Simulation summary

Formula & System & Method & Remark & Quadrupole coupling C_Q of ¹⁷O [MHz] \\
\hline
a-InGaZnO$_{4}$ model prepared by cooling at 270 K/ps & O atom (bonded to 2 In and 2 Zn; 2.86 Å from the defect) at an O vacancy holding two H (charge 0; as two H on metals; the missing O was bonded to 2 Ga and 1 Zn; nearest metals Zn at 1.8 Å, Ga at 2.0 Å, Ga at 2.2 Å, In at 3.6 Å and Zn at 3.7 Å) & LAK on r²SCAN geometries & such values missed their lab check; a learned potential made the glass; includes a lasting rearrangement of the glass & -2.69 \\